Simulation summary

compound & system & functional & remark & specific resistance added to the clean boundary's [fΩ m²] & specific resistance [fΩ m²] & mean electron reflection probability [%] & Landauer conductance per area [×10¹⁵ S/m²] \\
\hline
B at the grain boundary of a Σ7 (321)[$\bar{1}$11] symmetric tilt bicrystal of bcc Mo & interstitial solute, 5.38×10¹⁴ atoms/cm² & PBEsol + Landauer transport & the same calculation in r2SCAN missed its lab check on pure metals' clean boundaries; the solute changed the boundary's structure; may not be converged & 0.083 & 0.822 & 50.3 & 0.6121 \\
Cu at the Σ11 (113)[1-10] symmetric tilt grain boundary in fcc Rh & substituting for Rh, 8.35 solute atoms per nm² & LAK + Landauer transport & the same calculation in r2SCAN missed its lab check on pure metals' clean boundaries; may not be converged & 0.196 & 0.382 & 47.7 & 1.247 \\
Σ11 (113) symmetric tilt grain boundary about the [1$\bar{1}$0] axis in fluorite CoSi$_2$, with Ru substituting for Co & number of solute atoms per unit GB area = 2.13 nm⁻² & LAK + Landauer transport & the same calculation in r2SCAN missed its lab check on pure metals' clean boundaries; may not be converged & -0.39 & 1.67 & 57.1 & 0.3418 \\
F-decorated Σ5 (210)[001] symmetric tilt GB in face-centred cubic Ir & substitutional (Ir replaced), solute loading 6.05 atoms per nm² & PBEsol with spin–orbit coupling + Landauer transport & the same calculation in r2SCAN missed its lab check on pure metals' clean boundaries; the solute changed the boundary's structure & 0.282 & 0.781 & 60.4 & 0.7740 \\